r2SCAN on HSE06 geometries predicts that Ag_Mg in B1 MgO (charge +2, spin 1/2, about D4h symmetry, nucleus: O with 5 Mg at 2.11 to 2.13 Å and 1 Ag at 2.17 Å, 2.17 Å from the atom with the most spin, mean of 2 alike) has a quadrupole coupling eQVzz/h of ¹⁷O of -5.00 MHz and a net spin on the atom (in its Voronoi cell) of 0.235 electrons. LAK on r2SCAN geometries predicts that an O atom (bonded to 3 In and 1 Zn at 2.07 to 2.19 Å) in amorphous mixed oxide of indium, gallium and zinc in the atomic proportions 4:1:1 (quenched sample no. 5, free of defects) (remark: such values missed their lab check; a learned potential made the glass; the sign means little, as η is near 1) has a quadrupole coupling C_Q of ¹⁷O of -1.76 MHz. transition-state theory on rev-vdW-DF2//r2SCAN+rVV10 predicts that the reaction O-H* + SiCl4 + pyridine → O-SiCl3* + pyridine·HCl (first ligand exchange) on α-cristobalite SiO2(101) surface with 4.9 single silanol groups/nm² (in-plane supercell area of 1.63 nm²) (remark: r2SCAN+rVV10 missed its lab check on barriers) has a log10 of the rate constant of crossing the barrier in s⁻¹ (from the adsorbed state, 100 °C) of 3.8, a log10 of the rate constant of crossing the barrier in s⁻¹ (from the adsorbed state, 200 °C) of 5.4, a log10 of the rate constant of crossing the barrier in s⁻¹ (from the adsorbed state, 300 °C) of 6.5 and a log10 of the rate constant of crossing the barrier in s⁻¹ (from the adsorbed state, 400 °C) of 7.3. LAK with a full core hole on r2SCAN geometries predicts that an O atom (of a hydroxyl; neighbours Zn at 1.98 Å (which has 4 O), Zn at 2.00 Å (4 O), Zn at 2.13 Å (4 O); H at 0.968 Å; 0.97 Å from the defect) at interstitial H (charge +1; as a hydroxyl; nearest metals Zn at 2.5 Å, Zn at 2.5 Å, Zn at 2.6 Å, Zn at 2.7 Å and Zn at 2.8 Å) in amorphous In-Zn-O with In:Zn = 1:5 (remark: such values missed their lab check; a learned potential made the glass; includes a lasting rearrangement of the glass) has a shift of the onset of the O K-edge absorption (relative to the same atom without the defect) of 0.95 eV and a shift of the centroid of the O K-edge absorption (relative to the same atom without the defect) of 1.07 eV. PBEsol ΔSCF on HSE06 geometries gives an O atom (bonded to 3 Al at 1.71 to 1.83 Å; 4.4 Å from the defect's centre; 5.0 Å into the amorphous Al2O3 from the interface at the Ga face (0001) of Al0.25Ga0.75N) at an O vacancy (charge +2; 3.6 Å into the amorphous Al2O3 from the interface at the Ga face (0001) of Al0.25Ga0.75N) in a stack of Al0.25Ga0.75N(0001) with an overlayer of Al2O3 (remark: atoms' shifts narrowly missed their lab check; one small model of the interface; the glass has partly ordered; includes a wider rearrangement of the stack) a core-level O 1s binding-energy shift (relative to the same atom without the defect) of 0.58 eV, an initial-state part of the O 1s shift (relative to the same atom without the defect) of 0.54 eV and a final-state (screening) part of the O 1s shift (relative to the same atom without the defect) of 0.04 eV. r2SCAN + T-matrix and Boltzmann transport gives Cd on Ga's site in β-Ga2O3 [C2/m] (octahedral Ga site, charge -1, no free-carrier scattering, 1e20 defects/cm³, axes b < c < a) (remark: this method missed its lab check on dopants that give free carriers; the defect's scattering is probably a little low) a lattice thermal conductivity at 300 K (along a) of 11.8 W/(m K), a lattice thermal conductivity at 300 K (along b) of 18.8 W/(m K) and a lattice thermal conductivity at 300 K (perpendicular to a and b) of 15.1 W/(m K). r2SCAN+rVV10 predicts that a free-standing (100) film of 6 cation layers cut from antipolar orthorhombic (Pbca) Hf0.5Zr0.5O2 (indexed on a 10.0 × 5.2 × 5.1 Å cell, Hf and Zr in alternate planes, with 2 × (O added as a peroxide) on each face per 27 Å² cell) (remark: not checked against measurements) has a surface energy (mean of both faces, relative to the crystal and free O2 at 0 K) of 2.32 J/m2, an energy relative to the bulk monoclinic (P21/c) phase and free O2 at 0 K of 662.1 meV per cation, an energy of the crystal that it was cut from relative to the bulk monoclinic (P21/c) phase of 21.6 meV per cation and a magnitude of the difference between its faces' vacuum levels of 0.01 eV. transition-state theory on RPBE//r2SCAN+rVV10 gives the reaction NH3 → NH2* + H* (dissociative adsorption) on clean copper (111) surface (A = 0.88 nm² per surface cell) (remark: r2SCAN+rVV10 missed its lab check on barriers) a log10 of the rate of crossing the barrier in s⁻¹ (from the gas at 1 Torr, per free site, 100 °C) of -16.9, a log10 of the rate of crossing the barrier in s⁻¹ (from the gas at 1 Torr, per free site, 200 °C) of -12.7, a log10 of the rate of crossing the barrier in s⁻¹ (from the gas at 1 Torr, per free site, 300 °C) of -10.0, a log10 of the rate of crossing the barrier in s⁻¹ (from the gas at 1 Torr, per free site, 400 °C) of -8.1 and a log10 of the rate constant of crossing the barrier in s⁻¹ (from the adsorbed state, 100 °C) of -8.8. r2SCAN-D4//ωB97X-D3(BJ) gives the gas-phase dissociative ionization e⁻ + YPhCl2 → YCl2⁺ + Ph + 2 e⁻ (remark: not checked against measurements) a thermochemical threshold energy at 0 K of 9.78 eV. HSE06 on r2SCAN geometries gives an O atom (bonded to 1 Ga and 2 Zn; 3.19 Å from the defect) at an O vacancy holding one H (charge +1; as H on metal; the missing O was bonded to 1 Ga and 2 Zn; nearest metals Zn at 1.8 Å, Ga at 1.8 Å, Ga at 2.8 Å, Zn at 2.9 Å and Zn at 3.4 Å) in amorphous mixed oxide of indium, gallium and zinc in the atomic proportions 1:3:6 (remark: such values missed their lab check; a learned potential made the glass) a quadrupole coupling C_Q of ¹⁷O of 5.27 MHz. hybrid DFT (HSE06) predicts that interstitial O near the interface of SiO2 on the polar faces of 4H-SiC (4.9 Å into the 4H-SiC from interface 2, the C face, (000-1), of 4H-SiC against SiO2, bonded to 1 C + 2 Si at charge +2, bonded to 3 Si at charge -2) (remark: one site in one model; this method missed its lab check; includes rebonding) has a mass-weighted displacement ΔQ between the charge states (0/-2) of 7.6 amu^½ Å. ωB97X-D3(BJ) gives gaseous VCl3(NHtBu)⁻ (triplet, anion of: (tert-butylamido)trichlorovanadium) a zero-point energy of 3.856 eV. DD-r2SCAN predicts that B_Si-Al_Si in 4H-SiC (ground-state structure at each charge state q) (remark: not checked against measurements) has a lowest principal value of the elastic dipole (positive if it expands the crystal) (charge 0) of -0.9 eV, a middle principal value of the elastic dipole (positive if it expands the crystal) (charge 0) of 0.3 eV and a highest principal value of the elastic dipole (positive if it expands the crystal) (charge 0) of 0.4 eV. PBEsol + harmonic transition-state theory on rescaled r2SCAN geometries and vibrations predicts that interstitial fluorine (F_i) diffusion in TaN [P-62m, hexagonal] (F replacing and ejecting N, fastest direction, almost isotropic, under 1 bar of F2, assuming dilute solution and no compound) (remark: not checked against measurements; a lower path may have been missed; beyond the dilute limit, so only a formal value) has a log10 of the permeability in atoms/(m s) (100 °C) of -31.2, a log10 of the permeability in atoms/(m s) (400 °C) of -9.1 and a log10 of the permeability in atoms/(m s) (800 °C) of 1.1. detailed balance with unit sticking on optB88-vdW//rev-vdW-DF2 gives CH3NCHC(CH2)OH(ads) on the mixed Ni–Si termination of NiSi(010) (unit cell edges b < a < c) (remark: the same calculation in rev-vdW-DF2 missed its lab check on binding energies) a log10 of the desorption rate constant in s⁻¹ (200 °C) of -8.9, a log10 of the desorption rate constant in s⁻¹ (300 °C) of -4.0 and a log10 of the desorption rate constant in s⁻¹ (400 °C) of -0.6. HSE06//r2SCAN+rVV10 predicts that the removal of one surface atom as GeCl4(g) on pristine p(2×2)-reconstructed Si0.5Ge0.5(100) slab with tilted dimers after Cl adsorption at 9.8 per nm² (surface area of 1.23 nm² per cell) (remark: not checked against measurements; a rebuilt layer, which a real surface needn't reach; an upper bound; one random arrangement of the alloy) has a removal energy (at the easiest site found, with any ligands taken from the surface) of 2.22 eV. RPBE at r2SCAN's lattice gives Hf on Zr's site next to Si on Zr's site in monoclinic ZrO2 [P21/c] (charge 0, C1 symmetry, local vibrational mode: the 2nd highest of 3) (remark: its lab check passed, but had no case like this; the structure may be metastable in r2SCAN; may lie within the host's longitudinal optical band) a harmonic wavenumber of 823 cm-1. DFT-PBEsol gives Al0.67Sc0.33N in the zinc blende structure with hafnium occupying 8.33% of the cation sites and carbon 8.33% of the anion sites (fully relaxed, single Al28Sc16Hf4C4N44 SQS) (remark: not checked against measurements) an energy relative to the wurtzite phase of 143.6 meV per formula unit. DFT-PBEsol gives Y-substituted AlN in the layered hexagonal phase, kept flat, with Y at 33.3% cation-site occupancy (-2% biaxial strain relative to the wurtzite phase's (0001) plane, one Al32Y16N48 SQS cell) (remark: not checked against measurements) an energy relative to the wurtzite film of 409.5 meV per formula unit. r2SCAN with semicore states predicts that an O atom (bonded to 1 In, 1 Ga and 1 Zn at 1.83 to 2.06 Å) in amorphous mixed oxide of indium, gallium and zinc in the atomic proportions 1:4:1 (quenched sample no. 3, free of defects) (remark: such values missed their lab check; a learned potential made the glass) has a quadrupole coupling C_Q of ¹⁷O of 5.40 MHz. r2SCAN+rVV10 predicts that Gd-doped polar orthorhombic HfO2 (Pca2₁) with Gd on 6.25% of cation sites and charge-compensating vacancies on 1.56% of O sites ((111) epitaxial film, biaxial strain of +2%, alloy modelled by one Hf30Gd2O63 SQS, spatially uniform switching by oxygen transit through the metal planes, via Pbcm) (remark: not checked against measurements) has a switching barrier of 171.1 meV per formula unit, an energy of the reversed state relative to the start, with the dopants left in place of -1.4 meV per formula unit, a spontaneous polarization (half the charge switched along c) of 70.3 μC/cm² and a spontaneous polarization (normal to the film) of 40.0 μC/cm². DFT (r2SCAN) gives CoAl [Pm-3m, cubic] (relaxed [111] tensile loading at a fixed hydrostatic pressure of −2 GPa, stress and strain measured from equilibrium at that pressure) (remark: run without spin, though a magnetic state lies lower at the highest stress) a distance between the Co-Al neighbours that the load stretches most (at 27.5% tensile strain) of 3.124 Å, a distance between the Co-Al neighbours that the load stretches most (at 30% tensile strain) of 3.185 Å and a distance between the Co-Al neighbours that the load stretches most (at 32.5% tensile strain) of 3.247 Å. r2SCAN+rVV10 predicts that the reaction Cu(PMe3)2* + Br* → Cu vacancy + CuBr(PMe3)2(g) at a top Cu atom (originally bonded to 3 Br) on CuBr(110) slab (surface area of 1.78 nm² per cell) (remark: not checked against measurements; a state may be metastable; the whole slab distorted, so it may not be the real surface) has a desorption energy of the etch product of 2.03 eV. r2SCAN+rVV10 gives a 2-atom In cluster on bare TaC(100) (lowest form found, unreacted with the surface) (remark: this method missed its lab check) a binding energy per atom against isolated adatoms (positive if bound) of 0.27 eV, an energy to detach one atom as an isolated adatom of 0.54 eV and a binding energy per atom against free atoms (positive if bound) of 2.74 eV. PBEsol on HSE06 geometries gives Ir_i in alpha-GaN (charge +2, spin 1/2, about Cs symmetry, nucleus: Ga with 4 N at 1.89 to 2.12 Å and 1 Ir at 2.54 Å, 2.54 Å from the atom with the most spin) (remark: this charge is never the stable one; the isotropic part lacks core polarization) an isotropic ⁶⁹Ga hyperfine coupling a of -30.6 MHz and an axial ⁶⁹Ga hyperfine coupling b (A∥ = a + 2b) of 2.86 MHz. HISS gives Ga on Si's site near the interface of SiO2 on the polar faces of Al0.25Ga0.75N (5.8 Å into the amorphous SiO2 from interface 2, the N face, (000-1), of Al0.25Ga0.75N against SiO2, at a site bonded to 4 O) (remark: one site in one model; a metastable level in HSE06; the same calculation in HSE06 missed its lab check) a transition level above valence band of Al0.25Ga0.75N (0/-1) of 1.11 eV. PBEsol on r2SCAN+rVV10 geometries predicts that a shorted metal-ferroelectric-metal structure of Pca2_1 Hf0.5Zr0.5O2(001) with Mo(110) as top and bottom electrodes (8 cation planes thick, ordered alloy, bcc Mo strained to fit the film, abrupt single-domain model, polarization counted from cubic fluorite, with W in place of all the outermost cations and 1 O added for each outermost cation at its top interface, polarized toward the top interface) (remark: the same calculation in HSE06 missed its lab check) has an electron barrier (interface that the polarization points toward) of 1.31 eV. hybrid DFT (HSE06) gives P_Te in sphalerite-type CdTe (remark: spin-orbit coupling matters here, and is left out; may be too deep; not checked against measurements) a transition level above valence band (0/-1) of 0.18 eV and a transition level below conduction band (0/-1) of 1.40 eV. In experiments on CdTe (F-43m), the defect level above the valence band is 68.2 meV (for P, acceptor, Te site, photoluminescence) and the defect level above the valence band is 68.2 meV, or 0.0682 eV (for P, acceptor, photoluminescence). HSE06 on r2SCAN geometries predicts that cobalt interstitial in amorphous As2Se3 (ground-state site in each structural model, averaged over models) (remark: not checked against measurements; a learned potential made the glass; the guest binds to a flaw of the glass in some cells; this method may prefer other sites) has a transition level above valence band (+2/0) of 0.64 eV and a transition level above valence band (0/-1) of 1.16 eV. r2SCAN+rVV10 gives the band of the bend of CH bonded to two C and Pt (mixed with the C-C stretch of CH bonded to two C and Pt; the 3rd highest in wavenumber of 7 such; 2 modes per cell) at the reacting site after the step Pt(MeCp)Me3 → Pt(MeCp)Me2* + Me* on Ru(0001) surface with a (2×2) overlayer of O in hcp hollows at 0.25 ML coverage (in-plane cell area of 1.0 nm²) (remark: such values missed their lab check in r2SCAN+rVV10; the product may have lower forms) a harmonic wavenumber (intensity-weighted mean) of 1057 cm-1. RPBE//rev-vdW-DF2 gives the reaction AlH(CH3)2* → AlH(CH3)* + CH3* on Al-terminated γ-TiAl(110) precovered with 7.3 I per nm² (in-plane cell area 1.37 nm²) (remark: the layer has a lower arrangement that the search missed; the barrier may be too high, as the path starts above the reactants' lowest state; the surface itself rearranges; counts from the reactant's rearranged layer; the top may be too high, as its layer is in a higher form than the reactant's; the search may have missed a lower arrangement of the layer; may include a further rebuilding of the surface; no saddle was found on the path; it binds differently on the clean surface; the clean surface's value is doubtful) an energy of the proposed path's top less that on the clean surface, both relative to the gas of 2.02 eV. PBEsol ΔSCF on r2SCAN+rVV10 geometries gives a surface N atom (bonded to 2 Si, and to N of the adsorbate; 0.3 Å below the adsorbate-free surface's top heavy atom) beside intact adsorbed N2O on bare (0001) β-Si3N4 (adsorption density 0.67 nm⁻²) (remark: its lab check passed, but had no case like this; the surface is metastable, as it has a lower form) a core-level N 1s binding energy (from the vacuum level of the adsorbate-free surface, calibrated to one measured line) of 404.99 eV and a core-level N 1s binding-energy shift (relative to the substrate's own line) of 2.18 eV.